Computed values

Calculations on the AbA BcB CaC AbA BcB CaC AbA polytype of 7-layer WSe2 (anion positions in capital letters, lowest atomic plane first) with rev-vdW-DF2 with spin-orbit coupling (remark: not checked against measurements) yield a layer-projected weight of the valence band maximum (VBM) on layer 6 from the bottom of 1 %, a layer-projected weight of the valence band maximum (VBM) on layer 7 from the bottom of 99 %, an E_C − E_vac,top at 0.56 of the Γ→K path of -4.358 eV, a CBM weight on layer 1 from the bottom of 27 %, a CBM weight on layer 2 from the bottom of 38 % and a CBM weight on layer 3 from the bottom of 24 %.
With transition-state theory on HSE06-D3(BJ)//r2SCAN+rVV10, we obtain for the etch step (*O)2(*SiH)SiH + HCl(g) → (*O)(*SiH)SiHCl + *OH (HCl breaking the Si-O back bond; O inserted in two of its back bonds) on hydrogen-passivated Si(100)-2×1 surface with one hydrogen atom on each dimer atom (A_cell = 1.18 nm²) (remark: r2SCAN+rVV10 missed its lab check on barriers) a log10(r/s⁻¹) for barrier crossing per vacant site from the gas at 1 Torr and 25 °C of -4.2, a log10(r/s⁻¹) for barrier crossing per vacant site from the gas at 1 Torr and 250 °C of -1.4, a log10(r/s⁻¹) for barrier crossing per vacant site from the gas at 1 Torr and 600 °C of 0.1, a log10 of the rate constant in s⁻¹ for passage from the adsorbed state through the TS at 25 °C of 0.5, a log10 of the rate constant in s⁻¹ for passage from the adsorbed state through the TS at 250 °C of 5.3 and a log10 of the rate constant in s⁻¹ for passage from the adsorbed state through the TS at 600 °C of 7.8.
With r2SCAN-D4//ωB97X-D3(BJ), we obtain for the gas-phase ion-pair formation e⁻ + MoCl5(OH) → MoCl5⁺ + OH⁻ + e⁻ (remark: not checked against measurements) a thermochemical threshold E_th(0 K) of 9.49 eV.
With r²SCAN, we obtain for the vacancy-mediated jump of one Mn solute atom into an adjacent vacant Ru site in Ru (elemental ruthenium) (P63/mmc) (2.64 Å hop along (0.33, 0.67, 0.5) in fractional coordinates) (remark: not checked against measurements) an energy barrier E_b of 1.16 eV.
With r2SCAN+rVV10//rev-vdW-DF2, we obtain for the reaction Ti(NH)I* → TiI* + NH* on N/Ti-terminated TiN(100) (remark: this method puts whole depositions too far uphill) a ΔE of reaction with adsorbates at infinite separation of 2.38 eV.
With LAK on r2SCAN geometries, we obtain for an O atom (bonded to 2 In and 2 Zn; 2.79 Å from the defect) at interstitial H (charge -1; as H on metal; nearest metals Zn at 1.6 Å, Zn at 1.7 Å, In at 3.0 Å, Zn at 3.3 Å and In at 3.4 Å) in amorphous oxide of In and Zn in the atomic ratio 2:1 (remark: such values missed their lab check; a learned potential made the glass; usually not the lowest form at this charge) a ¹⁷O NMR quadrupolar coupling parameter C_Q of -0.46 MHz.
With a collision-limit estimate on CCSD(T)//PBE0-D3(BJ) with Lindemann falloff, we obtain for the gas-phase reaction AlFI2 → AlFI + I (remark: not checked against measurements) a log k upper limit (base 10, k in s⁻¹) at 300 °C and 100 Pa N2 of -16.9.
With HSE06, we obtain for a substitutional titanium impurity (Ti_C) in diamond (carbon) (ground-state structure at each charge state q) a change in defect formation energy at -1.5% volumetric strain under hydrostatic deformation, charge state 0 of 493 meV, a change in defect formation energy at +1.5% volumetric strain under hydrostatic deformation, charge state 0 of -484 meV, a formation energy relative to the unstrained crystal at -2% biaxial strain in the (001) plane, most stable orientation, defect charge 0 of 1141 meV, a formation energy relative to the unstrained crystal at +2% biaxial strain in the (001) plane, most stable orientation, defect charge 0 of -1150 meV, a change in defect formation energy at -1% strain under uniaxial stress along [110] for charge state 0, most favorable orientation of 173 meV and a change in defect formation energy at +1% strain under uniaxial stress along [110] for charge state 0, most favorable orientation of -388 meV.
Calculations on dissociative ionization of gaseous FeBr(CO) into Fe(CO) + Br⁺ + 2 e⁻ by electron impact with ωB97M-V//ωB97X-D3(BJ) (remark: not checked against measurements; a ground state's spin is unsure) yield a thermochemical threshold E_th(0 K) of 16.07 eV.
Calculations on tetrakis(dimethylamido)hafnium adsorbed on a full inhibitor layer of (diethylamino)trimethylsilane (bound by SiMe3(NEt2) + H* → SiC3H9* + C4H11N; 2.5 per nm²), less one molecule per cell, on amorphous HfO2 with 6.7 OH per nm² (1.19 nm² cell) with transition-state theory on ωB97M-V//r2SCAN+rVV10 (remark: not checked against measurements; one patch of a glass that a learned potential made; with estimated vibrations) yield an Arrhenius activation energy for molecular desorption (250 °C) of 1.04 eV, a 150 °C rate constant for desorption as the intact molecule, as log10(k/s⁻¹) of 6.7, a 250 °C rate constant for desorption as the intact molecule, as log10(k/s⁻¹) of 9.1 and a 350 °C rate constant for desorption as the intact molecule, as log10(k/s⁻¹) of 10.7.
With LAK ΔSCF on r2SCAN geometries, we obtain for an O atom (neighbours Ga at 1.81 Å (which has 4 O), Zn at 1.86 Å (3 O), Zn at 1.96 Å (4 O); 2.75 Å from the defect) at an O vacancy holding one H (charge +1; as H on metal; the missing O was bonded to 2 Ga and 2 Zn; nearest metals Ga at 1.8 Å, Zn at 2.0 Å, Ga at 2.5 Å, Zn at 2.7 Å and Zn at 2.9 Å) in amorphous oxide of Ga and Zn in the atomic ratio 1:1 (remark: not checked against measurements; a learned potential made the glass; without the cell's charged background, about 0.2 eV higher per unit of positive charge) an O 1s core-level binding energy shift relative to the O average in the defect-free film of 0.21 eV.
With PBE0-D3(BJ)//ωB97X-D3(BJ), we obtain for the gas-phase dissociation AlBr3(NHMe2) → AlBr2(NHMe2) + Br (remark: not checked against measurements) a BDE at 0 K of 4.51 eV.